Task: estimate the DFT-LDA result for BaSrPF (space group P4/nmm, no. 129).
Answer: mean electronic relative permittivity 6.328 and long-wavelength refractive index (mean over directions) 2.516

Q: What does GGA-PBEsol give for SrAlGaB2O7 (space group R3, no. 146)?
A: The mean electronic relative permittivity is 2.591, the long-wavelength refractive index (mean over directions) is 1.610 and the birefringence (extraordinary less ordinary index) is -0.067.